Computed values

Task: estimate the SCAN+rVV10 result for a Nb_Ta center (4-fold site) in Ta2W2S7Te [#1] (substituted fraction x = 1/4).
Answer: density of states within about 0.4 eV of the Fermi level 0.436 states/eV per atom

Task: estimate the HSE result for Co6PtNi2Al3 [#12] (remark: doubtful: the cells may be in different spin or electronic states, so their differences needn't come from the stated change).
Answer: density of states within about 0.4 eV of the Fermi level 0.288 states/eV per atom, spin polarisation near the Fermi level -14.94 % and largest spin moment on one atom 1.994 μB

Task: estimate the vdW-DF2 result for La2RhPtZn4 [Amm2].
Answer: density of states within about 0.4 eV of the Fermi level 0.483 states/eV per atom

Q: What does r²SCAN give for a vanadium substitutional on platinum in Cu3Au-type PtCu3 (substituted fraction x = 1/8)?
A: The density of states within about 0.4 eV of the Fermi level is 0.452 states/eV per atom, the spin polarisation near the Fermi level is 10.78 % and the largest spin moment on one atom is 2.199 μB.

Q: What does LDA give for a neutral O interstitial in Ni3CuAl4 [Im-3m] (32-atom cell)?
A: The density of states within about 0.4 eV of the Fermi level is 0.320 states/eV per atom.

Q: What does GGA-PBEsol give for Ni substituting for Cu in V3Cu2 [I4/mmm] (1 in 10)?
A: The density of states within about 0.4 eV of the Fermi level is 0.794 states/eV per atom.

Task: estimate the optB86b-vdW result for C40 VSi2.
Answer: density of states within about 0.4 eV of the Fermi level 0.468 states/eV per atom

Q: What does GGA-PBEsol give for a Ni_Mn center in Y2MnPt3Si4 [#115] (substituted fraction x = 1/4)?
A: The density of states within about 0.4 eV of the Fermi level is 0.459 states/eV per atom, the spin polarisation near the Fermi level is -2.17 %, the net spin moment of the cell is 3.369 μB and the largest spin moment on one atom is 2.901 μB.

Q: What does optB88-vdW give for a Cs_Ba center (12-fold site) in Ba3Ti4O9 [#166] (substituted fraction x = 1/6)?
A: The density of states within about 0.4 eV of the Fermi level is 0.413 states/eV per atom, the spin polarisation near the Fermi level is 29.47 %, the net spin moment of the cell is 6.431 μB and the largest spin moment on one atom is 0.704 μB.

Q: What does r2SCAN+SOC give for an As_Si center in Sc4Si3 [#220] (substituted fraction x = 1/12)?
A: The density of states within about 0.4 eV of the Fermi level is 0.559 states/eV per atom.

Q: What does GGA-PBEsol give for a neutral V_Te center (next to 3 Cd and 3 Sn) in Cd4SnS3Te2 [#8] (supercell of 30 atoms)?
A: The density of states within about 0.4 eV of the Fermi level is 0.181 states/eV per atom.

Q: What does optB88-vdW give for Os substituting for Fe (site 3 of 6) in Fe15GaAl4 [P4/mmm] (6.67% Os)?
A: The density of states within about 0.4 eV of the Fermi level is 0.793 states/eV per atom, the spin polarisation near the Fermi level is -29.23 %, the net spin moment of the cell is 32.3 μB and the largest spin moment on one atom is 2.321 μB.

Task: estimate the LDA result for Ca3Nb3Ir6Al2Zn [#22].
Answer: density of states within about 0.4 eV of the Fermi level 0.683 states/eV per atom

Task: estimate the LAK result for Rh substituting for Co in Zr4CoP [P4/mcc] (1 in 4).
Answer: density of states within about 0.4 eV of the Fermi level 0.881 states/eV per atom

Task: estimate the r2SCAN+rVV10 result for TaMo [P4/nmm].
Answer: density of states within about 0.4 eV of the Fermi level 0.684 states/eV per atom

Task: estimate the r²SCAN result for a Co_Cu center in Ba2CuO4 [#139] (substituted fraction x = 1/5).
Answer: density of states within about 0.4 eV of the Fermi level 0.438 states/eV per atom, spin polarisation near the Fermi level -27.90 %, net spin moment of the cell 3.354 μB and largest spin moment on one atom 2.090 μB

Q: What does r²SCAN give for Bi2Te3-type In2Te3 [#166]?
A: The density of states within about 0.4 eV of the Fermi level is 0.290 states/eV per atom.

Task: estimate the HISS result for a neutral V-on-Ni antisite (site 3 of 3) in V3Ni5 [Pbam] (32-atom cell).
Answer: density of states within about 0.4 eV of the Fermi level 0.616 states/eV per atom

Q: What does r2SCAN+rVV10+SOC give for a neutral Vac_Ta center in TaNb3V2C3 [#156] (supercell of 36 atoms)?
A: The density of states within about 0.4 eV of the Fermi level is 0.531 states/eV per atom.

Q: What does GGA-PBEsol give for a Sb_Si center in HfFeNiSi2 [#119] (substituted fraction x = 1/10)?
A: The density of states within about 0.4 eV of the Fermi level is 0.655 states/eV per atom.

Q: What does r²SCAN give for LaAl4 [#139]?
A: The density of states within about 0.4 eV of the Fermi level is 0.463 states/eV per atom.

Task: estimate the GGA-PBEsol result for a neutral C interstitial in Ca2RhPt3 [R-3m] (24-atom cell).
Answer: density of states within about 0.4 eV of the Fermi level 0.542 states/eV per atom

Task: estimate the AM05 result for Ba2CuGa7 [#35] (remark: doubtful).
Answer: density of states within about 0.4 eV of the Fermi level 0.345 states/eV per atom

Task: estimate the optB88-vdW result for ZrTiTa2N4 [#25].
Answer: density of states within about 0.4 eV of the Fermi level 0.375 states/eV per atom